{"compound": "Li3Tl3ZnBr8", "space_group": "R-3m", "method": "r²SCAN+rVV10", "computed band gap [eV]": 2.20}